Simulation summary

Task: estimate the RPBE on rescaled r2SCAN geometries result for an unsupported (001) film with a thickness of 1.83 nm, made of orthorhombic ZrSi2 (space group Cmcm, #63) (10-layer slab at 300 K, current in the [1-10] direction) (remark: not checked against measurements).
Answer: width-normalized ballistic conductance 4.49 G₀/nm, area-normalized ballistic conductance 0.189 ×10¹⁵ S/m², Sharvin conductance per unit area relative to the bulk value 0.813 and σ/σ_bulk in the constant relaxation time approximation with τ = τ_bulk 0.525

Task: estimate the GGA-PBEsol result for a free-standing 1.8 nm thick (111) film of Ni (space group Fm-3m) (9 atomic layers, 300 K, current along [1-21]) (remark: not checked against measurements).
Answer: ballistic conductance per unit width at E − E_F = -0.2 eV 35.7 G₀/nm, ballistic conductance per unit width at E − E_F = -0.1 eV 35.9 G₀/nm, ballistic conductance per unit width at E − E_F = +0.1 eV 37.3 G₀/nm and ballistic conductance per unit width at E − E_F = +0.2 eV 33.7 G₀/nm

Q: What does r2SCAN meta-GGA give for an unsupported (0001) film with a thickness of 2.32 nm, made of hexagonal VSi2 (space group P6222, #180) (11-layer slab at 300 K, current in the [10-10] direction) (remark: not checked against measurements; magnetic here, unlike the bulk, perhaps spuriously)?
A: The width-normalized ballistic conductance is 7.55 G₀/nm, the area-normalized ballistic conductance is 0.252 ×10¹⁵ S/m², the Sharvin conductance per unit area relative to the bulk value is 0.627, the σ/σ_bulk in the constant relaxation time approximation with τ = τ_bulk is 0.710 and the majority-spin ballistic conductance fraction G_maj/(G_maj + G_min) is 47 %.

Task: estimate the r2SCAN meta-GGA result for an unsupported (110) film with a thickness of 1.14 nm, made of tetragonal WSi2 (space group I4/mmm, #139) (slab of 5 atomic layers, ordered H adlayer (5.6 atoms/nm²) on the top surface, 300 K, transport along [1-10]) (remark: not checked against measurements).
Answer: width-normalized ballistic conductance 5.24 G₀/nm, area-normalized ballistic conductance 0.358 ×10¹⁵ S/m², Sharvin conductance per unit area relative to the bulk value 2.73, σ/σ_bulk in the constant relaxation time approximation with τ = τ_bulk 1.50 and fraction of the adsorbate-free film's ballistic conductance along the same lattice direction 0.853

Q: What does PBEsol on rescaled r2SCAN geometries give for an unsupported (0001) film with a thickness of 1.28 nm, made of hexagonal WC (space group P-6m2, #187) (conduction along [1-100] at 300 K, ordered array of 6.8 chlorine adatoms per nm² on the upper face of 9 atomic layers ending in tungsten on both sides) (remark: not checked against measurements; the adsorbed atoms are so close that they probably repel and overlap)?
A: The width-normalized ballistic conductance is 6.30 G₀/nm, the area-normalized ballistic conductance is 0.384 ×10¹⁵ S/m², the Sharvin conductance per unit area relative to the bulk value is 1.27, the σ/σ_bulk in the constant relaxation time approximation with τ = τ_bulk is 1.04 and the fraction of the adsorbate-free film's ballistic conductance along the same lattice direction is 0.902.

Task: estimate the RPBE on rescaled r2SCAN geometries result for an unsupported (100) film with a thickness of 0.46 nm, made of cubic Nb3Al (space group Pm-3n, #223) (3 atomic layers thick, two Al/Nb-terminated surfaces, T = 300 K, current parallel to the more resistive in-plane <100> axis) (remark: not checked against measurements; functionals differ widely on its moments).
Answer: ballistic conductance per unit width at E − E_F = -0.2 eV 2.87 G₀/nm, ballistic conductance per unit width at E − E_F = -0.1 eV 3.79 G₀/nm, ballistic conductance per unit width at E − E_F = +0.1 eV 4.36 G₀/nm and ballistic conductance per unit width at E − E_F = +0.2 eV 3.96 G₀/nm

Q: What does r2SCAN meta-GGA give for an unsupported (100) film with a thickness of 1.73 nm, made of tetragonal NbAs (space group I41md, #109) (10-layer slab at 300 K, current in the [010] direction) (remark: not checked against measurements; magnetic here, unlike the bulk, perhaps spuriously; functionals differ widely on its moments)?
A: The ballistic conductance per unit width at E − E_F = -0.2 eV is 6.59 G₀/nm, the ballistic conductance per unit width at E − E_F = -0.1 eV is 4.38 G₀/nm, the ballistic conductance per unit width at E − E_F = +0.1 eV is 3.32 G₀/nm and the ballistic conductance per unit width at E − E_F = +0.2 eV is 3.85 G₀/nm.

Task: estimate the RPBE on rescaled PBEsol geometries result for an unsupported (0001) film with a thickness of 1.19 nm, made of hexagonal Co (space group P63/mmc, #194) (slab of 6 atomic layers, ordered O adlayer (9.6 atoms/nm²) on the top surface, 300 K, transport along [11-20]) (remark: not checked against measurements).
Answer: ballistic conductance per unit width at E − E_F = -0.2 eV 12.6 G₀/nm, ballistic conductance per unit width at E − E_F = -0.1 eV 12.2 G₀/nm, ballistic conductance per unit width at E − E_F = +0.1 eV 12.7 G₀/nm and ballistic conductance per unit width at E − E_F = +0.2 eV 13.5 G₀/nm

Task: estimate the RPBE on rescaled r2SCAN geometries result for an unsupported (0001) film with a thickness of 0.89 nm, made of hexagonal Re (space group P63/mmc, #194) (4-layer slab at 300 K, current in the [1-100] direction) (remark: not checked against measurements).
Answer: width-normalized ballistic conductance 12.8 G₀/nm, area-normalized ballistic conductance 1.10 ×10¹⁵ S/m², Sharvin conductance per unit area relative to the bulk value 1.00 and σ/σ_bulk in the constant relaxation time approximation with τ = τ_bulk 1.23

Q: What does r2SCAN meta-GGA give for an unsupported (0001) film with a thickness of 0.22 nm, made of hexagonal NbSi2 (space group P6222, #180) (1-atomic-layer slab, [11-20] transport direction, 300 K) (remark: not checked against measurements; magnetic here, unlike the bulk, perhaps spuriously; another spin state competes)?
A: The width-normalized ballistic conductance is 4.07 G₀/nm, the area-normalized ballistic conductance is 1.44 ×10¹⁵ S/m², the Sharvin conductance per unit area relative to the bulk value is 4.01, the σ/σ_bulk in the constant relaxation time approximation with τ = τ_bulk is 6.30 and the majority-spin ballistic conductance fraction G_maj/(G_maj + G_min) is 30 %.

Task: estimate the PBEsol + non-self-consistent spin-orbit coupling on rescaled r2SCAN geometries result for a free-standing 1.68 nm thick (100) film of PdSi (space group Pnma) (24 atomic layers, both faces Si-terminated and cut 0.97 Å above the next Pd layer, 300 K, current along [010]) (remark: not checked against measurements).
Answer: width-normalized ballistic conductance 8.72 G₀/nm, area-normalized ballistic conductance 0.405 ×10¹⁵ S/m², Sharvin conductance per unit area relative to the bulk value 0.823 and σ/σ_bulk in the constant relaxation time approximation with τ = τ_bulk 0.507

Task: estimate the RPBE on rescaled r2SCAN geometries result for an unsupported (0001) film with a thickness of 0.93 nm, made of hexagonal Ti (space group P63/mmc, #194) (4-layer slab at 300 K, current in the [11-20] direction) (remark: not checked against measurements; the relaxation wasn't fully converged; functionals differ widely on its moments).
Answer: width-normalized ballistic conductance 9.53 G₀/nm, area-normalized ballistic conductance 0.788 ×10¹⁵ S/m², Sharvin conductance per unit area relative to the bulk value 1.27, σ/σ_bulk in the constant relaxation time approximation with τ = τ_bulk 0.960 and majority-spin ballistic conductance fraction G_maj/(G_maj + G_min) 49 %